First-principles data

compound & system & method & remark & result \\
\hline
zinc at the Σ5 (310)[001] symmetric tilt grain boundary in fcc copper & substituting on the most open Cu site, one solute atom per 0.81 nm² & r²SCAN & this method missed its lab check & E_seg vs. substitutional solute in bulk Cu (E_seg < 0: segregation favored) -0.18 eV \\
Bi at the Cu(111)/TaN(0001) coincidence interface with N-terminated WC-type TaN & substituting for Cu 2.9 Å from the interface plane, one solute atom per 0.66 nm², matched at 4:3 surface cells, rotated by 30°, TaN strained by -0.6% and -0.6% & r²SCAN & not checked against measurements; an idealized interface, with no sites tried inside the TaN & E_seg vs. substitutional solute in bulk Cu (E_seg < 0: segregation favored) 0.22 eV \\
Mg at the coincidence interface of Cu(111) with β-Si3N4(0001) & substituting on the most compressed Cu site, one solute atom per 0.50 nm², matched at 9:1 surface cells, rotated by 0°, Si3N4 strained by -0.3% and -0.3% & r²SCAN & not checked against measurements; an idealized interface, with no sites tried inside the Si3N4 & E_seg vs. substitutional solute in bulk Cu (E_seg < 0: segregation favored) 0.12 eV \\
interfacial Mg in the Cu(111)/Ti-TiN(111) coincidence interface (Ti-terminated TiN) & one solute atom per 0.66 nm², matched at 4:3 surface cells, rotated by 30°, TiN strained by -2.4% and -2.4% & r²SCAN & not checked against measurements; an idealized interface, with no sites tried inside the TiN & E_seg,min (from a bulk Cu substitutional site, negative if bound) -0.01 eV \\
S at the coincidence interface of Cu(111) with Al-terminated wurtzite AlN(0001) & substituting on the most open Cu site, one solute atom per 0.72 nm², matched at 13:9 surface cells, rotated by 13.9°, AlN strained by -2.2% and -2.2% & r²SCAN & not checked against measurements; an idealized interface, with no sites tried inside the AlN & E_seg vs. substitutional solute in bulk Cu (E_seg < 0: segregation favored) -0.83 eV \\
nickel at the coincidence interface of copper (111) with silicon-terminated 3C-SiC(111) & one solute atom per 0.72 nm², matched at 13:9 surface cells, rotated by 13.9°, SiC strained by -1.4% and -1.4% & RPBE & not checked against measurements; an idealized interface, with no sites tried inside the SiC & E_seg,min (from a bulk Cu substitutional site, negative if bound) -0.15 eV \\
cobalt segregated at the Cu(111)∥Ru(0001) coincidence interface & substituting on the most open Cu site, one solute atom per 0.72 nm², matched at 13:12 surface cells, rotated by 16.1°, Ru strained by -2.7% and -2.7% & r²SCAN & not checked against measurements; an idealized interface, with no sites tried inside the Ru & E_seg vs. substitutional solute in bulk Cu (E_seg < 0: segregation favored) -0.13 eV \\
aluminum at the commensurate interface between Cu(111) and the Ta-terminated (0001) surface of trigonal Ta2N & one solute atom per 0.72 nm², matched at 13:9 surface cells, rotated by 13.9°, Ta2N strained by -1.2% and -1.2% & RPBE & not checked against measurements; an idealized interface, with no sites tried inside the Ta2N & E_seg,min (from a bulk Cu substitutional site, negative if bound) -0.11 eV \\
Sn segregant at the Al-terminated Cu(111)/α-Al2O3(0001) coincidence interface & substituting for Cu 1.7 Å from the interface plane, one solute atom per 0.72 nm², matched at 13:4 surface cells, rotated by 13.9°, Al2O3 strained by -4.2% and -4.2% & r²SCAN & not checked against measurements; an idealized interface, with no sites tried inside the Al2O3; the cell's two interfaces act on each other across the thin layer & E_seg vs. substitutional solute in bulk Cu (E_seg < 0: segregation favored) -0.27 eV \\
Cl at the coincidence interface of Cu(111) with bcc Ta(110) & one solute atom per 0.78 nm², matched at 14:10 surface cells, rotated by 10.2°, Ta strained by 3.1% and -2.7% & r²SCAN & not checked against measurements; an idealized interface, with no sites tried inside the Ta & E_seg,min (from a bulk Cu substitutional site, negative if bound) -1.04 eV \\
Zn segregant at the O-terminated Cu(111)/SiO2(0001) coincidence interface (SiO2 as α-quartz) & substituting on the most compressed Cu site, one solute atom per 0.66 nm², matched at 4:1 surface cells, rotated by 0°, SiO2 strained by 2.8% and 2.8% & r²SCAN & not checked against measurements; an idealized interface, with no sites tried inside the SiO2 & E_seg vs. substitutional solute in bulk Cu (E_seg < 0: segregation favored) 0.03 eV \\